DFT results

Crystal & Space group & Theory & Result \\
\hline
monoclinic AgAlP2S6 & C2 & r2SCAN+rVV10 & average Bader charge of Ag 0.47 e; average Bader charge of Al 2.32 e; average Bader charge of P 1.19 e; average Bader charge of S -0.86 e \\
triclinic KCu4(PO4)3 & P-1 & DFT-r2SCAN & formation energy from the elements -1.78 eV per atom \\